[r2SCAN] H interstitial in amorphous Ga₂O₃, model 3 (180 atoms/cell) (remark: a learned potential made the glass; not checked against measurements; the RPA puts such levels lower in energy): position of the (+1/-1) defect level below the bottom of the conduction band (energetically most favourable site for each charge, hydride centres only at -1) = -0.50 eV, energy of the conduction band minimum relative to the (+1/-1) transition level, between each charge state's most favourable site = -0.37 eV
[RPBE on rescaled rev-vdW-DF2 geometries] Ru in place of one Al atom 2.7 Å below the Al-terminated γ-TiAl(110) surface, indices of the four-atom cell (remark: the same calculation in rev-vdW-DF2 missed its lab check on pure metals): energy to replace one aluminum atom with ruthenium using the elemental solids as reservoirs = -0.19 eV, segregation energy E_seg with respect to the same type of site at a depth of 5.5 Å (negative if this site is favoured) = 0.00 eV
[r2SCAN] amorphous InGaO_x (In/Ga = 3/1), O atom (bonded to 4 In at 2.19 to 2.36 Å), quenched sample no. 1, free of defects (remark: such values missed their lab check; a learned potential made the glass): ¹⁷O quadrupolar coupling constant C_Q = -1.77 MHz, quadrupolar asymmetry parameter ηQ = 0.73
[a collision-limit estimate on CCSD(T)//PBE0-D3(BJ)] gas-phase reaction ZrMe4 → ZrMe3 + Me (remark: not checked against measurements): log10 of the upper limit to the high-pressure-limit rate constant (s⁻¹) at 200 °C = -16.1, log10 of the upper limit to the high-pressure-limit rate constant (s⁻¹) at 300 °C = -10.1, log10 of the upper limit to the high-pressure-limit rate constant (s⁻¹) at 400 °C = -5.8
[transition-state theory on optB88-vdW//r²SCAN+rVV10] amorphous Si3N4 with 4.3 NH2 and 4.3 NH per nm², dicarbonyl(methylcyclopentadienyl)(nitrosyl)molybdenum adsorbed on a full inhibitor layer of acetylacetone (enol) (bound by Hacac + NH2* → C5H7O2* + NH3; 3.4 per nm²), less one molecule per cell,, 1.16 nm² cell (remark: not checked against measurements; one patch of a glass that a learned potential made; the slab has a lower form; with estimated vibrations): Arrhenius activation energy of molecular desorption at 250 °C = 0.92 eV, log10[k_des,mol (s⁻¹)] at 150 °C = 6.9, log10[k_des,mol (s⁻¹)] at 250 °C = 9.1, log10[k_des,mol (s⁻¹)] at 350 °C = 10.5
[LAK on r²SCAN geometries] amorphous InGaZnO4 of low density (4.75 g/cm³), O atom (bonded to 2 In and 1 Ga; 2.92 Å from the defect) at interstitial H (charge -1; as a hydroxyl; nearest metals In at 2.6 Å, Zn at 2.7 Å, In at 2.7 Å, Ga at 3.0 Å and Ga at 3.1 Å) (remark: such values missed their lab check; a learned potential made the glass; metals trap two of the electrons, and in HSE06 such forms are almost never as stable as charge +1): ¹⁷O quadrupolar coupling constant C_Q = 4.56 MHz
[harmonic transition-state theory on r²SCAN+rVV10//rev-vdW-DF2] MoO(NH₃)(OH)* → MoO(NH₃)* + OH* on the Mo/N-terminated β-Mo₂N(001) surface (remark: the same calculation in rev-vdW-DF2 missed its lab check on barriers): log10 of the forward rate coefficient in s⁻¹ at 200 °C = 1.4, log10 of the forward rate coefficient in s⁻¹ at 300 °C = 3.3, log10 of the forward rate coefficient in s⁻¹ at 400 °C = 4.7, log10(k_rev/s⁻¹) at 300 °C, per site at unit coverages = 12.9
[PBE0-D3(BJ)/SMD//B3LYP-D4 with no outer waters] ligand substitution [Cd(H₂O)₇]²⁺ + C₃H₄N₂ ⇄ [Cd(C₃H₄N₂)(H₂O)₅]²⁺ + 2 H₂O in aqueous medium, ligand, in any protonation state: pyrazole (remark: the same calculation in ωB97M-V/SMD missed its lab check; the method's mean absolute error on like measurements is 8.8 log units): log10 K_assoc at T = 25 °C = 3.8
[ωB97M-V//ωB97X-D3(BJ)] loss of F⁺ from gas-phase GaF₂(NH₂)⁺ leaving neutral GaF(NH₂) (remark: not checked against measurements): 0 K dissociation energy = 12.50 eV
[r2SCAN] amorphous indium gallium zinc oxide with an atomic ratio of In:Ga:Zn = 10:1:1, In atom (bonded to 6 O at 2.11 to 2.28 Å), quenched sample no. 3, free of defects (remark: such values missed their lab check, which had only other elements; a learned potential made the glass): ¹¹⁵In NMR quadrupolar coupling parameter C_Q = 70 MHz, quadrupolar asymmetry parameter ηQ = 0.84
[r2SCAN] hexagonal Zn (P6₃/mmc, no. 194), (0001) I1 intrinsic stacking fault (remark: rough): expansion normal to the fault plane = -0.11 Å
[RPBE] Σ41 (443)[1-10] symmetric tilt grain boundary in CsCl-type NiAl (remark: not checked against measurements): separation work = 2.72 J m⁻²
[optB88-vdW//rev-vdW-DF2] reaction Rh(EtCp)(cod)* → Rh(cod)* + (EtCp)* on Rh(111), cod: 1,5-cyclooctadiene (remark: this method puts whole depositions too far uphill): reaction energy at infinite separation of the adsorbed species = -2.09 eV
[r²SCAN+rVV10] Ba-substituted polar orthorhombic HfO₂ with Ba on 3.12% of cation sites and 1.56% of the O sites vacant to compensate it, uniform cation-plane-crossing switching path through Pbcm (oxygen crosses), (111) film, ε_biax = +2%, one quasirandom Hf₃₁BaO₆₃ cell (remark: this method missed its lab check; real films switch at far lower fields): forward intrinsic coercive field (maximum-slope estimate from the switching path) = 18.7 MV/cm, homogeneous-switching coercive field from the path's steepest slope, backward = 17.0 MV/cm
[RPBE//rev-vdW-DF2] H-transfer step from adsorbed CCHCHCHO to the Mo(321) surface, CCHCHCHO* → CCHCCHO* + H* (remark: not checked against measurements): reaction energy at infinite separation of the adsorbed species = -0.75 eV
[optB88-vdW//rev-vdW-DF2] the reaction Ru(cymene)(tmm)* → Ru(cymene)* + tmm* on Ru(0001) precovered with 10.1 H per nm², 1.59 nm² cell, cymene: p-cymene, tmm: trimethylenemethane (remark: the same calculation in rev-vdW-DF2 missed its lab check on clean surfaces' barriers; the search may have missed a lower arrangement of the layer; the path may rise further; only an estimate, as no saddle converged): forward activation barrier from the adsorbed reactant = 0.07 eV
[r²SCAN+rVV10//rev-vdW-DF2] NH adlayer on Si-terminated Mo₃Si(110), periodic surface cell of 1.35 square nanometres (remark: not checked against measurements): average formation energy per adsorbate at a coverage of 0.7 nm⁻², relative to gas-phase NH₃ and H₂ = -0.28 eV, average formation energy per adsorbate at a coverage of 3.0 nm⁻², relative to gas-phase NH₃ and H₂ = -0.39 eV, average formation energy per adsorbate at a coverage of 5.9 nm⁻², relative to gas-phase NH₃ and H₂ = -0.41 eV, average formation energy per adsorbate at a coverage of 8.9 nm⁻², relative to gas-phase NH₃ and H₂ = -0.34 eV
[r²SCAN on HSE06 geometries] orthorhombic N₂OSi₂ (Cmc2₁, no. 36), complex formed by the O vacancy and a N-on-O antisite, charge 0, spin 1/2, about Cs symmetry, nucleus: N with 3 Si at 1.72 to 1.75 Å, 2.62 Å from the atom with the most spin, mean of 2 alike (remark: in a test radical the isotropic part was over 25% off the all-electron value): isotropic part of the nitrogen-14 hyperfine tensor = 10.2 MHz, ¹⁴N dipolar HFCC A_dip (A∥ = A_iso + 2A_dip) = 3.72 MHz
[ωB97M-V//r²SCAN+rVV10] amorphous Al2O3 with 7.2 OH per nm², reaction C4H12NSi* + H2O → C4H13NOSi + H* at a full inhibitor layer of bis(dimethylamino)dimethylsilane (bound by SiMe2(NMe2)2 + H* → SiC4H12N* + C2H7N; 1.8 per nm²), 1.11 nm² cell (remark: r2SCAN+rVV10 missed its lab check on layers' densities and losses; a higher saddle may lie on the way; one patch of a glass that a learned potential made; the slab has a lower form): activation energy from the adsorbed state = 1.96 eV, saddle-point energy relative to the isolated reactants = 1.10 eV
[r²SCAN+rVV10] disordered RuO2 layer on Ru(0001), with 3.8 OH per nm² (a model of ruthenium's native oxide), reaction O-H* + HfCl4 → O-HfCl3* + HCl at a full inhibitor layer of acetic acid (bound by AcOH + OH* → C2H3O2* + H2O; 3.8 per nm²), less one molecule per cell,, 1.57 nm² cell (remark: not checked against measurements; one patch of a glass that a learned potential made; other bonds change too; the reference layer relaxed to a lower form): net reaction energy with reactants and products at infinite separation = -1.20 eV
[B3LYP-D4/C-PCM] third transition state (TS3) in the mechanism by which HCl breaks the Ga–P bond of Ga(OH)₂(H₂O)-PH₂ (a cluster representing GaP) in water, 3 further explicit waters, etchant at 1 mol/L, its parts already together, a path on which the metal first binds the new group; at this point: Ga-P breaks: Ga–P_LG distance (LG: leaving group) = 3.084 Å, magnitude of the unstable-mode frequency = 61 cm-1
[rev-vdW-DF2] surface reaction AlH(CH₃)₂(ads) + CoCl₂(ads) → AlH(CH₃)₂Cl(ads) + CoCl(ads) on Al/Co-terminated CoAl(110) (remark: this method missed its lab check; the program warned about an electronic state; close to its periodic image, so may depend on the cell's size; only an estimate, as no saddle converged; further bonds break past the saddle): barrier height from the separately adsorbed reactants = 0.18 eV
[optB88-vdW//rev-vdW-DF2] Al(CH3CH(CH2)CH3)2Cp adsorbed on Al-terminated Al3Ta(110) (remark: the same calculation in rev-vdW-DF2 missed its lab check; some starts fell apart, so it may be short-lived): energy of formation from gaseous Al(CH₃CH(CH₂)CH₃)2Cp = -1.14 eV, formation energy (reference species: Al(s), CH₄(g), H₂(g)) = 9.52 eV
[r²SCAN ΔSCF] diamond-cubic Ge (Fd-3m, no. 227), complex formed by a H interstitial and a S substitutional, at the measured lattice, charge +1, atom: S with 3 Ge at 2.39 Å, part of the defect (remark: such values missed their lab check, which had only other elements; one k-point can split like atoms by about 0.3 eV): S 2p binding energy minus that of sulfur substituting for germanium in charge state 0 = 0.21 eV, initial-state term of ΔEB(S 2p) (reference: S on the Ge site, defect charge 0) = 0.14 eV, final-state component of the S 2p CLS (vs. S_Ge with q = 0) = 0.07 eV